Formula & Case & Functional & Remark & Result \\
\hline
adsorbate-free α-quartz SiO$_2$(0001) slab capped by siloxane linkages & reaction Ta(NMe2)5 → Ta(NMe2)4* + NMe2* (dissociative adsorption), 1.44 nm² cell & HSE06-D3(BJ)//r2SCAN+rVV10 & another bond may react more easily; may be largely strain; one edge is a state of the slab's back & computed electronic gap of the thin slab model with its surface states after reaction and before any product desorbs 4.08 eV \\
bromine-terminated silicon (111) with one Si-Br bond per top-layer atom & etch step (*Si)3SiBr + NH3(g) → (*Si)3Si(NH2) + HBr(g) (NH3 replacing Br), 1.15 nm² cell & r2SCAN+rVV10 & its k-points omit Γ, so the gap may be too wide & computed E$_g$ of the thin slab before reaction, surface states included 1.28 eV; computed thin-slab band gap including surface states after the reaction step and removal of any gaseous product 1.27 eV \\